[r2SCAN+U with independent particles and r2SCAN+U's gap, where absorption reaches 1 per μm] TbCuO3 [Pnma] (remark: by direct transitions alone, 0.16 eV above the indirect gap): threshold energy hν for an absorption coefficient of 1 per micron = 1.21 eV
[DFT-r2SCAN] Al5ZnMg5CsTe14 [P1]: bulk modulus = 26 GPa
[PBEsol, with HSE06's band energies] BN [P-6m2], carriers: holes: mobility of holes along the most favourable axis, computed using full matrix elements = 220 cm²/(V s), μ_h ⊥ c (tetragonal, trigonal or hexagonal) = 220 cm²/(V s), hole mobility parallel to the c axis of a uniaxial crystal = 6 cm²/(V s), hole weighted mobility μ_w (mobility × DOS mass^(3/2)) = 2100 cm²/(V s), momentum scattering time of holes = 130 fs, p-type Seebeck coefficient magnitude predicted by that model for 10¹⁸ carriers/cm³ = 670 μV K⁻¹
[DFT-r2SCAN] Ba6LaYB6O18 [R-3]: density = 4.93 g cm⁻³, E_compound − E_competing phases = -6 meV atom⁻¹, cohesive energy of the solid = 6.54 eV per atom
[Boltzmann equation in r2SCAN] SnAl2O5 [P2/m], temperature: 300, grain: 1: average lattice thermal conductivity at room temperature from the Boltzmann transport equation with r2SCAN = 25.67 W/(m·K), worst-direction phonon thermal conductivity k_ph at room temperature (Boltzmann transport, r2SCAN) = 14.87 W/(m·K), r2SCAN Boltzmann-transport lattice thermal conductivity anisotropy (highest/lowest direction) at room temperature = 2.71, mean relative phonon linewidth at room temperature (BTE, r2SCAN) = 0.88 %, proportion of κ_L due to wave-like phonon tunnelling at room temperature (Boltzmann equation, r2SCAN) = 0.71 %, orientationally averaged lattice thermal conductivity κ_lat for 1 nm grains at room temperature from the Boltzmann transport equation with r2SCAN = 1.62 W/(m·K)
[HSE06 with spin-orbit coupling where it matters, averaged at 300 K, over all directions] K6NaMg7H8F13 [Pmm2], carriers: holes: direction-averaged hole mass from HSE06 = 1.18 m_e
[DFT-r2SCAN] Al3CuCo [P3m1], spin-orbit: if heavy: r2SCAN square-wire resistivity ρ (w = 8 nm, T = 300 K, any SOC correction included) = 20.0 μΩ-cm
[DFT-HSE06] AlAu2CoO4 [R-3m]: computed energy gap = 1.71 eV
[DFT-r2SCAN] Lu2Hf2N3 [C2/m]: atomic volume = 14.3 Å^3/atom
[AMSET without the carriers' screening of phonons (r2SCAN's bands fitted to HSE06's, with spin-orbit coupling)] SnHgLi2Te4 [I-42m], temperature: 600, bands: hse06, carriers: electrons, doping: 19: AMSET-calculated electron mobility μ_e at 600 K = 71 cm²/(V s), AMSET-calculated n-type mobility at 600 K along the axis with the second-highest mobility = 72 cm²/(V s), fraction of electron scattering due to polar phonons in the pure crystal at 600 K = 94 %, polar optical phonon scattering rate of electrons in the pure crystal at 600 K = 109.5 per ps, μ_n from AMSET at 600 K and 10¹⁹ electrons/cm³ = 63 cm²/(V s), electrical conductivity at an electron concentration of 10¹⁹ cm⁻³ and 600 K (AMSET) = 101 S/cm
[full matrix elements in PBEsol, on HSE06's bands] AlCuTe2 [P-4m2], carriers: electrons: mobility of electrons from a full-matrix-element calculation = 850 cm²/(V s)
[DFT-r2SCAN] Pb2BiIn3S8 [C2/m], (11-1) surface: E_surf = 0.26 J m-2